Simulation summary

[DFT-r2SCAN] Ni3Si in I-4: net moment = 0.00 μB per atom